| Formula | Symmetry | System | Theory | Remark | Result | lab value |
|---|---|---|---|---|---|---|
| cubic CdF2 | - | - | RPBE | - | formation enthalpy -2.1 eV/atom | formation enthalpy = -172.5 kcal/mol, or -2.4934 eV/atom |
| YScB2S6 | R-3 | - | DFT-r2SCAN | - | directional harmonic mean hole mass ⟨1/mh*⟩⁻¹ 0.645 m_e | - |
| Be1 Mg3 S3 Se1 | R3m, No. 160 | - | PET-OMAD-S (machine-learned potential) | - | average volume per atom 21 Å³/atom | - |
| Mo6 Ni1 S8 | R-3, No. 148 | - | DFT (LDA) | - | maximum local spin moment 0.149 Bohr magnetons | - |
| C1 N3 Ti8 | C222, No. 21 | at 12 GPa | DFT-PBE | - | density of electronic states g(E) within roughly 0.4 eV on either side of the Fermi level 0.494 states/eV per atom | - |
| TiNbRu4PtAl3 | Amm2 | - | PET-OMat-S (machine-learned potential) | - | formation enthalpy -0.7 eV/atom | - |
| Al2 Ga3 P5 | R3m, No. 160 | - | DFT-PBEsol | - | formation enthalpy -0.5 eV/atom | - |
| MnP-type NiSi | Pnma | +2.4% biaxial strain in the (001) plane, other dimensions held | DFT-PBEsol | - | mean nearest-neighbor separation 2.292 Å; minimum first-shell distance around Ni 2.292 Å; distance from nickel to the furthest atom in its first coordination sphere 2.699 Å | - |
| Mo1 O12 W3 | Pmm2, No. 25 | - | PET-OMat-S (machine-learned potential) | - | average volume per atom 14 Å³/atom | - |
| MgSnN2 | P3m1 | at 12 GPa | PET-OMAD-S (machine-learned potential) | - | average volume per atom 13 Å³/atom | - |
| Al5 As1 P4 | Imm2, No. 44 | -2% uniaxial strain along [100] | DFT-PBEsol | - | theoretical smallest valence-to-conduction band gap at the same k-point 1.163 eV | - |
| Cd1 Te1 | - | -1.5% uniaxial strain along [111] | DFT-PBE | - | theoretical electronic band gap 0.5 eV | unstrained Cd1 Te1 (zincblende, F-43m): band gap = 1.49 eV (298 K, direct) |
| Al1 Ga3 N6 Sc2 | P3m1, No. 156 | - | DFT-PBEsol | - | average volume per atom 10 Å³/atom | - |
| Al4 C1 N3 Ti8 | P-3m1, No. 164 | +1.5% biaxial strain in the (10-10) plane, other dimensions held | DFT-PBE | - | theoretical electronic band gap 0.0 eV | - |
| Fe1 I1 P1 | Pmn2_1, No. 31 | +2% uniaxial strain along [010], other dimensions held | DFT-HSE06 | - | theoretical smallest valence-to-conduction band gap at the same k-point 1.345 eV | - |
| beta-Sn3N4 | - | - | DFT-HSE06 | - | theoretical electronic band gap 1.4 eV | Sn3N4 (γ, spinel, Fd-3m): band gap = 1.55 eV |
| MoWTe4 | C2/m | +3.6% uniaxial strain along [010], other dimensions held | rev-vdW-DF2 | doubtful | electron effective mass 0.62 m_e | - |
| Ge2SbGaTe5 | P3m1 | -1.6% biaxial strain in the (0001) plane | rev-vdW-DF2 | - | density of electronic states g(E) within roughly 0.2 eV on either side of the Fermi level 0.335 states/eV per atom; strain-induced change in total energy 3.339 meV atom⁻¹; mean in-plane normal stress in the tension-positive convention -1.175 GPa | - |
| As1 In3 P2 | P3m1, No. 156 | +1.5% biaxial strain in the (0001) plane, other dimensions held | SCAN | - | strain-induced change in total energy 5.248 meV atom⁻¹; mean in-plane normal stress in the tension-positive convention 2.432 GPa | - |
| Cd2 Mg2 O7 Zn3 | R3m, No. 160 | - | RPBE | - | theoretical electronic band gap 0.3 eV | - |
| In2 N4 Sc1 Y1 | P3m1, No. 156 | -1.5% biaxial strain in the (11-20) plane | DFT-r2SCAN | - | lattice parameter a 3.627 Å; c-axis lattice parameter 10.79 Å; ρ 5.577 g cm⁻³; mean nearest-neighbor separation 2.142 Å; minimum first-shell distance around In 2.173 Å; distance from indium to the furthest atom in its first coordination sphere 2.200 Å | - |
| Cu1 Ni6 O8 | Fm-3m, No. 225 | - | DFT-r2SCAN | - | magnetization M 0.1 μB/atom | - |
| CdZn5O6 | Cm | +2.4% biaxial strain in the (100) plane | DFT (LDA) | - | mean in-plane normal stress in the tension-positive convention 5.298 GPa | - |
| PbMg2SeTe2 | Imm2 | +2% uniaxial strain along [010] | BLYP+D3 | - | strain-induced change in total energy 0.473 meV atom⁻¹; σ_uniaxial (tensile > 0) 0.190 GPa | - |
| MgZnSiO4 | C2/m | -1% uniaxial strain along [010] | DFT-r2SCAN | - | distance from oxygen to the furthest atom in its first coordination sphere 1.660 Å; average Poisson strain 0.371 % | - |
| S1 Se1 Zr1 | - | two-dimensional (2D) nanosheet | WC | - | theoretical electronic band gap 0.6 eV | - |
| Pd | - | - | DFT-PBE | - | density of electronic states g(E) within roughly 0.2 eV on either side of the Fermi level 2.259 states/eV per atom; average vF 2.783 10⁵ m/s; GH 46.23 GPa; Hill-averaged Young's modulus 127.3 GPa; second-order elastic constant C11 206.1 GPa; second-order elastic constant C12 154.4 GPa | shear modulus = 44 GPa (fcc), Young's modulus = 121 GPa (fcc, 293 K, dynamic), C11 = 234 GPa, C12 = 176.1 GPa (fcc) |
| GdBSiO5 | P3121 | - | PBE+U | - | lattice parameter a 6.712 Å; c-axis lattice parameter 6.758 Å | - |
| Rh3Si2 | P-3m1 | +2% biaxial strain in the (0001) plane, other dimensions held | LAK | - | density of electronic states g(E) within roughly 0.2 eV on either side of the Fermi level 0.256 states/eV per atom; strain-induced change in total energy 15.64 meV atom⁻¹; mean in-plane normal stress in the tension-positive convention 8.548 GPa | - |
| Mo1 O9 W2 | Cmmm, No. 65 | - | DFT-PBEsol | - | formation enthalpy -2.1 eV/atom | - |
| NaAsF6 | Fm-3m | - | DFT-PBE | - | GH 7.56 GPa; Hill-averaged Young's modulus 20.54 GPa; second-order elastic constant C11 59.31 GPa; second-order elastic constant C12 6.45 GPa; second-order elastic constant C44 2.09 GPa | - |
| Ba2 La1 O6 Ta1 | R-3, No. 148 | - | r2SCAN+rVV10 | - | theoretical smallest valence-to-conduction band gap at the same k-point 4.304 eV | - |